[r2SCAN-D4//ωB97X-D3(BJ)] gas-phase DEA channel W(CO)2(NO) + e⁻ → W(CO)2⁻ + NO (remark: not checked against measurements): thermodynamic threshold (T = 0 K) = 2.01 eV
[r2SCAN-D4//ωB97X-D3(BJ)] electron-attachment-induced fragmentation of vapor-phase Nb(SiH3)F4 into Nb(SiH3)F3⁻ and neutral F (remark: not checked against measurements): thermodynamic threshold (T = 0 K) = 3.74 eV
[r2SCAN-D4//ωB97X-D3(BJ)] electron-attachment-induced fragmentation of vapor-phase MnCl(CO) into Mn(CO)⁻ and neutral Cl (remark: not checked against measurements): thermodynamic threshold (T = 0 K) = 4.07 eV
[ωB97M-V//ωB97X-D3(BJ)] ion-pair production in the gas phase (e + WCl3(NH2) → WCl2(NH2)⁺ + Cl⁻ + e) (remark: not checked against measurements; a ground state's spin is unsure): thermodynamic threshold (T = 0 K) = 7.88 eV
[r2SCAN-D4//ωB97X-D3(BJ)] the gas-phase dissociative ionization e⁻ + Ru(allyl)Cl(CO)2 → Ru(allyl)(CO)2⁺ + Cl + 2 e⁻ (remark: not checked against measurements): thermodynamic threshold (T = 0 K) = 10.53 eV
[r2SCAN-D4//ωB97X-D3(BJ)] the gas-phase dissociative ionization e⁻ + Ru(acac)2(CO) → Ru(acac)2 + CO⁺ + 2 e⁻, acac: acetylacetonato (remark: not checked against measurements): thermodynamic threshold (T = 0 K) = 15.86 eV
[r2SCAN-D4//ωB97X-D3(BJ)] the gas-phase dissociative ionization e⁻ + In(CF3) → In⁺ + CF3 + 2 e⁻ (remark: not checked against measurements): thermodynamic threshold (T = 0 K) = 8.16 eV
[CCSD(T)//ωB97X-D3(BJ)] the gas-phase dissociative electron attachment e⁻ + MoO(OH) → MoO + OH⁻ (remark: not checked against measurements; some of this molecule's thresholds have a large triples correction): thermodynamic threshold (T = 0 K) = 3.25 eV
[B2GP-PLYP-D3(BJ)//ωB97X-D3(BJ)] dissociative electron attachment to gas-phase LiF yielding F⁻ and Li (remark: not checked against measurements): thermodynamic threshold (T = 0 K) = 2.46 eV
[B2GP-PLYP-D3(BJ)//ωB97X-D3(BJ)] gas-phase dissociative ionization e⁻ + RhCp(PF3) → RhCp + PF3⁺ + 2 e⁻ (remark: not checked against measurements; a ground state's spin is unsure): thermodynamic threshold (T = 0 K) = 13.55 eV
[CCSD(T)//ωB97X-D3(BJ)] gas-phase dissociative ionization e⁻ + BaMe2 → BaMe⁺ + CH3 + 2 e⁻ (remark: not checked against measurements): thermodynamic threshold (T = 0 K) = 6.67 eV
[ωB97M-V//ωB97X-D3(BJ)] reaction RhBr(CO)3(g) + e⁻ → Rh(CO)3⁺(g) + Br(g) + 2e⁻ (remark: not checked against measurements): thermodynamic threshold (T = 0 K) = 10.44 eV
[B2GP-PLYP-D3(BJ)//ωB97X-D3(BJ)] gas-phase dissociative electron attachment e⁻ + n-C3F7OCF=CF2 → CF2OCFCF2⁻ + C2F5, parent molecule: perfluoro(propyl vinyl ether) (remark: not checked against measurements): thermodynamic threshold (T = 0 K) = 1.65 eV
[B2GP-PLYP-D3(BJ)//ωB97X-D3(BJ)] the gas-phase dissociative ionization e⁻ + SnCl(OMe) → Sn(OMe)⁺ + Cl + 2 e⁻ (remark: not checked against measurements): thermodynamic threshold (T = 0 K) = 10.51 eV
[ωB97M-V//ωB97X-D3(BJ)] electron-attachment-induced fragmentation of vapor-phase GeF2Cl into GeFCl⁻ and neutral F (remark: not checked against measurements): thermodynamic threshold (T = 0 K) = 1.88 eV
[r2SCAN-D4//ωB97X-D3(BJ)] gas-phase ion-pair formation e⁻ + GaCl(NMe2)2 → GaCl(NMe2)⁻ + NMe2⁺ + e⁻ (remark: not checked against measurements; a ground state's spin is unsure; the ion is taken intact, though it has a lower isomer): thermodynamic threshold (T = 0 K) = 9.16 eV
[CCSD(T)//ωB97X-D3(BJ)] reaction ZrCl2Br(g) + e⁻ → ZrClBr⁺(g) + Cl(g) + 2e⁻ (remark: not checked against measurements): thermodynamic threshold (T = 0 K) = 12.48 eV
[B2GP-PLYP-D3(BJ)//ωB97X-D3(BJ)] reaction AgCl(NH3)(g) + e⁻ → Ag(NH3)⁺(g) + Cl(g) + 2e⁻ (remark: not checked against measurements): thermodynamic threshold (T = 0 K) = 10.01 eV
[B2GP-PLYP-D3(BJ)//ωB97X-D3(BJ)] electron-attachment-induced fragmentation of vapor-phase MnCl(CO)5 into Mn(CO)5⁻ and neutral Cl (remark: not checked against measurements; the double hybrid and the other functionals disagree): thermodynamic threshold (T = 0 K) = -1.18 eV
[B2GP-PLYP-D3(BJ)//ωB97X-D3(BJ)] gas-phase ion-pair formation e⁻ + TaMeCl3 → TaCl3⁺ + CH3⁻ + e⁻ (remark: not checked against measurements): thermodynamic threshold (T = 0 K) = 10.39 eV
[PBE0-D3(BJ)//ωB97X-D3(BJ)] the gas-phase dissociative ionization e⁻ + CoCl2(OH2) → CoCl2⁺ + H2O + 2 e⁻ (remark: not checked against measurements): thermodynamic threshold (T = 0 K) = 11.08 eV
[r2SCAN-D4//ωB97X-D3(BJ)] the gas-phase dissociative ionization e⁻ + InF2I → InF2 + I⁺ + 2 e⁻ (remark: not checked against measurements): thermodynamic threshold (T = 0 K) = 12.92 eV
[B2GP-PLYP-D3(BJ)//ωB97X-D3(BJ)] gas-phase dissociative ionization e⁻ + BH3(py) → BH2(py)⁺ + H + 2 e⁻, py: pyridine (remark: not checked against measurements): thermodynamic threshold (T = 0 K) = 8.88 eV
[r2SCAN-D4//ωB97X-D3(BJ)] the gas-phase dissociative ionization e⁻ + Mn(OH)2 → Mn(OH) + OH⁺ + 2 e⁻ (remark: not checked against measurements): thermodynamic threshold (T = 0 K) = 17.26 eV
[B2GP-PLYP-D3(BJ)//ωB97X-D3(BJ)] the gas-phase dissociative electron attachment e⁻ + SiMe3(dmae) → SiMe2(dmae) + CH3⁻, dmae: 2-dimethylaminoethoxo (remark: not checked against measurements): thermodynamic threshold (T = 0 K) = 3.89 eV
[B2GP-PLYP-D3(BJ)//ωB97X-D3(BJ)] SiFCl2 + I⁻ channel of DEA to gaseous SiFCl2I (remark: not checked against measurements): thermodynamic threshold (T = 0 K) = 0.26 eV
[ωB97M-V//ωB97X-D3(BJ)] gas-phase ion-pair formation e⁻ + Ge(vinyl) → Ge⁺ + C2H3⁻ + e⁻ (remark: not checked against measurements): thermodynamic threshold (T = 0 K) = 9.97 eV
[B2GP-PLYP-D3(BJ)//ωB97X-D3(BJ)] gas-phase dissociative electron attachment e⁻ + MoCl4(OiPr) → MoCl3(OiPr) + Cl⁻ (remark: not checked against measurements): thermodynamic threshold (T = 0 K) = -0.92 eV
[r2SCAN-D4//ωB97X-D3(BJ)] gas-phase dissociative electron attachment e⁻ + SiH3(Me-amd) → SiH2(Me-amd)⁻ + H, Me-amd: N,N'-dimethylacetamidinato (remark: not checked against measurements): thermodynamic threshold (T = 0 K) = 2.27 eV
[r2SCAN-D4//ωB97X-D3(BJ)] the gas-phase dissociative ionization e⁻ + HCNH → NH⁺ + CH + 2 e⁻, parent molecule: iminomethyl radical (remark: not checked against measurements; a ground state's spin is unsure): thermodynamic threshold (T = 0 K) = 20.77 eV
[r2SCAN-D4//ωB97X-D3(BJ)] the gas-phase dissociative electron attachment e⁻ + AsOCl2 → AsOCl + Cl⁻ (remark: not checked against measurements): thermodynamic threshold (T = 0 K) = -2.05 eV
[B2GP-PLYP-D3(BJ)//ωB97X-D3(BJ)] the gas-phase ion-pair formation e⁻ + GeClI2 → GeClI⁺ + I⁻ + e⁻ (remark: not checked against measurements): thermodynamic threshold (T = 0 K) = 7.45 eV